First-principles data

PbGe5 [P2_1/m, no. 11]
functional: r2SCAN+SOC
density of states within about 0.4 eV of the Fermi level: 0.074 states/eV per atom

IrAl5 [P4/mmm, no. 123]
functional: r2SCAN meta-GGA
density of states within about 0.4 eV of the Fermi level: 0.311 states/eV per atom

TaTi [P4/mmm, no. 123], m/n superlattice, m = 3, n = 3
functional: r2SCAN meta-GGA
density of states within about 0.4 eV of the Fermi level: 1.612 states/eV per atom

NbVCr4 [F-43m, no. 216], m/n superlattice, m = 1, n = 1
functional: AM05
density of states within about 0.4 eV of the Fermi level: 1.211 states/eV per atom